Computed values

[HSE] magnesium on gallium's site with extra hydrogen near the interface of amorphous SiO2 on amorphous InGaZnO4, model 2, 3.9 Å into the a-InGaZnO4 from interface 1 (remark: one site in one model): spin-only total magnetic moment of the supercell, charge state +2 = 0.00 Bohr magnetons